- amorphous Ta2O5 with 4.7 OH per nm², reaction [C5H7O2]* + Ru(EtCp)2 → EtCp* + [C5H7O2]Ru(EtCp)* (Ru(EtCp)2 = bis(ethylcyclopentadienyl)ruthenium) at a full inhibitor layer of acetylacetone (enol) (bound by Hacac + OH* → C5H7O2* + H2O; 3.1 per nm²), less one molecule per cell,, 1.27 nm² cell, gas at 10 Pa: transition-state theory on optB88-vdW//r2SCAN+rVV10 (remark: not checked against measurements; a lower path may exist; from a constrained structure, not a true saddle; one patch of a glass that a learned potential made; the constraint may raise the top; the product can fall back, so it assumes a further step that takes 1 s; the slab has a lower form; with estimated vibrations) log10 of the net rate per site in s⁻¹, ignoring competing reactions (150 °C) -38.8, log10 of the net rate per site in s⁻¹, ignoring competing reactions (250 °C) -31.1, log10 of the net rate per site in s⁻¹, ignoring competing reactions (350 °C) -27.7
- first transition state in the aqueous cleavage of the Si-O bond of Si(OH)3-OGe(OH)3 (a cluster model of SiGe's oxide) by acid hydrolysis with H3O⁺, 3 further explicit waters, etchant at 1 mol/L, associative path; at this point: Si-O forms and H transfer: ωB97M-V/SMD//B3LYP-D4 Si-O Wiberg bond order (bond to the leaving group) 0.49, intrinsic atomic orbital charge on the central Si 1.89 e, intrinsic atomic orbital charge on the leaving O -0.85 e, Si-O Wiberg bond order (forming bond) 0.32